Calculated properties

Formula	Symmetry	Case	Functional	Remark	Result	experimental value
Cs4TlI4Cl	I4	-0.8% uniaxial strain along [100]	DFT (r2SCAN)	-	energy relative to the unstrained cell 0.167 meV/atom; uniaxial stress, positive in tension -0.124 GPa	-
NbIrPb	F-43m	on the lattice of NbIrSn	hybrid DFT (HSE06)	-	calculated smallest direct gap 1.974 eV	-
Ga2Sr3S6	I4/mmm, no. 139	-	DFT (PBEsol)	-	density of states within about 0.4 eV of the Fermi level 0.164 states/eV per atom; shear modulus (Hill average) 12.62 GPa; Young's modulus (Hill average) 35.26 GPa; elastic constant C11 75.29 GPa; elastic constant C12 71.93 GPa; elastic constant C13 29.40 GPa	-
SnGe3Si6	Imm2	+1.5% biaxial strain in the (100) plane	DFT (PBEsol)	-	lowest optical phonon at the zone centre (negative if imaginary) 53.12 cm⁻¹	-
MgCd2SeTe2	Imm2, no. 44	-	DFT (PBEsol)	-	volume 31.5 Å³ per atom	-
ordered Ge0.75Si0.25O2	Cmmm, no. 65	-	DFT (r2SCAN)	-	bulk modulus 266 GPa	-
BiLi4K2Sb	Pmm2, no. 25	-	PBEsol+D3(BJ)	doubtful: it relaxed to a cell whose proportions differ from the given one's by over 8%	volume 24.9 Å³ per atom	-
HfCa6O8	Fm-3m, no. 225	-	SCAN	doubtful: it includes the strain energy of another functional's geometry	energy of formation -3.43 eV per atom	-
Ru2Ge	Fm-3m, no. 225	-	DFT (r2SCAN)	-	density of states within about 0.2 eV of the Fermi level 1.268 states/eV per atom; mean Fermi velocity 4.508 10⁵ m/s	-
Al2B3As3Sb2	Imm2, no. 44	pressure: 8 GPa	DFT (r2SCAN)	-	lowest optical phonon at the zone centre (negative if imaginary) 53.22 cm⁻¹	-
Si3P4	Fd-3m, no. 227	-	HISS	-	volume 16.7 Å³ per atom	-
MoO3	P63, no. 173	biaxially strained by -1.2% in the (10-10) plane	DFT (r2SCAN)	-	lattice constant c 4.574 Å; density 4.981 g/cm³; mean distance to the nearest neighbour 1.759 Å; shortest distance from Mo to its first shell of neighbours 1.757 Å; longest distance from Mo to its first shell of neighbours 1.762 Å; strain normal to the (10-10) plane 0.655 %	unstrained MoO3 (rhombic, Pnma): density = 4.7 g/cm³
Ni3Ti2ZrSi3	P3m1, no. 156	biaxially strained by +3% in the (0001) plane	DFT (r2SCAN)	-	energy relative to the unstrained cell 26.05 meV/atom; mean in-plane stress, positive in tension 8.965 GPa	-
InSc2N3	P-3m1, no. 164	+1% uniaxial strain parallel to [0001]	hybrid DFT (HSE06)	-	calculated band gap 2.06 eV	-
Tl3YAc2Te6	C2/m, no. 12	-	DFT (PBEsol)	-	energy of formation -1.05 eV per atom	-
NiTaSi	F-43m, no. 216	pressure: 20 GPa	WC	-	density of states within about 0.2 eV of the Fermi level 0.685 states/eV per atom; mean Fermi velocity 4.063 10⁵ m/s	-
CdRbKFCl3	Imm2, no. 44	-	DFT (r2SCAN)	-	energy of formation -2.12 eV per atom	-
InAu4Y	Cmmm, no. 65	-	SOGGA11	-	volume 19.9 Å³ per atom	-
YLiTe2	R-3m, no. 166	-	DFT (PBEsol)	-	elastic constant C13 20.65 GPa; elastic constant C33 56.87 GPa; elastic constant C44 19.05 GPa; Poisson's ratio (Hill average) 0.248; longitudinal speed of sound in a polycrystal 3.514 km/s; transverse speed of sound in a polycrystal 2.036 km/s	-
Rb2LiBi	Cmcm	-	MACE-MPA-0 (machine-learned potential)	-	volume 41.9 Å³ per atom	-
PtIrNiNb	Pmmm, no. 47	-	HISS	-	lowest optical phonon at the zone centre (negative if imaginary) 84.89 cm⁻¹	-
ordered Sr0.75Ca0.25S	Pm-3m, no. 221	-	DFT (r2SCAN)	-	volume 26.6 Å³ per atom	-
WAlInO6	P-31c, no. 163	(0001) plane strained biaxially by +3%, remaining dimensions unchanged	r²SCAN+D3(BJ)-ATM	-	calculated smallest direct gap 3.020 eV	-
Sn3TiSe8	P2/m, no. 10	+3.6% uniaxial strain parallel to [100]	rVV10	-	lowest optical phonon at the zone centre (negative if imaginary) -64.88 cm⁻¹	-